Calculated properties

1. gas-phase dissociative electron attachment e⁻ + Sc(NH2)(OEt)2 → Sc(NH2)(OEt) + OEt⁻: r2SCAN-D4//ωB97X-D3(BJ) (remark: not checked against measurements) minimum energy thermochemically required for the reaction at 0 K 3.31 eV
2. gas-phase dissociative ionization e⁻ + Co(CO)2(NO)(NMe3) → Co(CO)2(NO)⁺ + NMe3 + 2 e⁻: ωB97M-V//ωB97X-D3(BJ) (remark: not checked against measurements; spin-contaminated) minimum energy thermochemically required for the reaction at 0 K 8.36 eV
3. the gas-phase dissociative electron attachment e⁻ + MoO2Cl2(thf) → MoO2Cl2⁻ + THF, thf: tetrahydrofuran: B2GP-PLYP-D3(BJ)//ωB97X-D3(BJ) (remark: not checked against measurements) minimum energy thermochemically required for the reaction at 0 K -1.72 eV
4. gas-phase ion-pair formation e⁻ + Ti(SiMe3)(OMe)3 → Ti(OMe)3⁺ + SiMe3⁻ + e⁻: ωB97M-V//ωB97X-D3(BJ) (remark: not checked against measurements) minimum energy thermochemically required for the reaction at 0 K 7.83 eV
5. gas-phase dissociative electron attachment e⁻ + Fe(CO)4(NCMe) → Fe(CO)3(NCMe)⁻ (rearranged) + CO, NCMe: acetonitrile: PBE0-D3(BJ)//ωB97X-D3(BJ) (remark: not checked against measurements; the double hybrid and the other functionals disagree) minimum energy thermochemically required for the reaction at 0 K -0.53 eV
6. gas-phase dissociative ionization e⁻ + ScCl2(OtBu) → ScCl(OtBu)⁺ + Cl + 2 e⁻: CCSD(T)//ωB97X-D3(BJ) (remark: not checked against measurements) minimum energy thermochemically required for the reaction at 0 K 11.52 eV
7. the gas-phase ion-pair formation e⁻ + ZrH(vinyl)3 → ZrH(vinyl)2⁺ + C2H3⁻ + e⁻: PBE0-D3(BJ)//ωB97X-D3(BJ) (remark: not checked against measurements) minimum energy thermochemically required for the reaction at 0 K 9.02 eV
8. gas-phase EI fragmentation TeCl(NiPr2) + e⁻ → [NiPr2]⁺ (rearrangement ion) + TeCl + 2e⁻: CCSD(T)//ωB97X-D3(BJ) (remark: not checked against measurements) minimum energy thermochemically required for the reaction at 0 K 6.73 eV
9. the gas-phase dissociative electron attachment e⁻ + HfCl3(O2CH) → HfCl3⁻ + O2CH: CCSD(T)//ωB97X-D3(BJ) (remark: not checked against measurements) minimum energy thermochemically required for the reaction at 0 K 4.34 eV
10. the gas-phase dissociative electron attachment e⁻ + Ti(C5Me5)H3 → TiH3⁻ + C5Me5: PBE0-D3(BJ)//ωB97X-D3(BJ) (remark: not checked against measurements) minimum energy thermochemically required for the reaction at 0 K 2.65 eV
11. gas-phase dissociative electron attachment e⁻ + V(tBu)Cl3 → V(tBu)Cl2⁻ (rearranged) + Cl: r2SCAN-D4//ωB97X-D3(BJ) (remark: not checked against measurements) minimum energy thermochemically required for the reaction at 0 K 1.98 eV
12. gas-phase dissociative ionization e⁻ + Ti(OMe)3(OSiMe3) → Ti(OMe)3⁺ + OSiMe3 + 2 e⁻: r2SCAN-D4//ωB97X-D3(BJ) (remark: not checked against measurements) minimum energy thermochemically required for the reaction at 0 K 11.28 eV
13. gas-phase dissociative electron attachment e⁻ + GaCl3(NHMe2) → GaCl2(NHMe2) + Cl⁻: CCSD(T)//ωB97X-D3(BJ) (remark: not checked against measurements) minimum energy thermochemically required for the reaction at 0 K 1.07 eV
14. the gas-phase dissociative electron attachment e⁻ + P(NH2)(NHtBu)2 → P(NH2)(NHtBu) + NHtBu⁻: B2GP-PLYP-D3(BJ)//ωB97X-D3(BJ) (remark: not checked against measurements) minimum energy thermochemically required for the reaction at 0 K 2.46 eV
15. gas-phase dissociative ionization e⁻ + MnCp(CO)2(CNMe) → MnCp(CO)2⁺ + CNMe + 2 e⁻, CNMe: methyl isocyanide: B2GP-PLYP-D3(BJ)//ωB97X-D3(BJ) (remark: this method's mean absolute error is over its lab check's limit; the double hybrid and the other functionals disagree; a ground state's spin is unsure) minimum energy thermochemically required for the reaction at 0 K 10.19 eV
16. gas-phase dissociative electron attachment e⁻ + InCl(NMe3) → In(NMe3)⁻ (as loosely held pieces) + Cl: ωB97M-V//ωB97X-D3(BJ) (remark: not checked against measurements) minimum energy thermochemically required for the reaction at 0 K 4.62 eV